Simulation summary

compound	symmetry	case	measured	method	remark	result
Cu2Ni2Mo3O12	C2/c	-	-	r²SCAN+U	-	formation energy per atom -1.5 eV/atom
K3SbO	P1, No. 1	-	-	r²SCAN for the defects, against the other code's G0W0 band edges	-	n-type Fermi-level limit below the G₀W₀ conduction band edge 0.75 eV
LaPd3Si	P4mm	(100) surface	-	DFT (r2SCAN)	-	surface energy γ 1.4 J/m^2
Ni5Be6	Immm	(110) surface, no spin	-	DFT (r2SCAN)	-	E_vac − E_F 4.6 eV
ordered K0.25Na0.75GaTe2	P21, No. 4	(1 1 -1) surface plane, against: water	-	DFT (r2SCAN)	from the mean of two faces 1.2 eV apart; about 0.3 eV more on a face of like energy	VBM depth below vacuum (semi-local functional) 5.30 eV; semi-local DFT electron affinity (EA) 3.28 eV
TiTaC2	P4/mmm, No. 123	-	-	DFT (r2SCAN)	-	formation energy per atom -0.9 eV/atom
CsTl3Mo2O8	P-3m1, No. 164	-	-	r²SCAN+rVV10	-	density ρ 6.26 g/cm3; E_compound − E_competing phases 12 meV/atom; E_coh 4.85 eV/atom
Mg3Pt7Au4	Cmmm, No. 65	(0 1 0) surface plane	-	DFT (r2SCAN)	-	surface energy γ 0.9 J/m^2
TlLu15Bi16O48	R3, No. 146	-	-	r²SCANh	-	formation energy per atom -2.4 eV/atom
Pt4Cu4Al	I4/mmm, No. 139	-	-	DFT (r2SCAN)	-	modulus of rigidity 48 GPa; modulus of elasticity in tension 134 GPa
LuTe2	Pnnm	-	-	hybrid DFT (HSE06)	-	calculated band gap 0.7 eV
MgWO4	Cmcm, No. 63	-	MgWO4 (P2/c): formation enthalpy -366.3 kcal/mol (298 K)	r²SCAN+U	-	formation energy per atom -2.5 eV/atom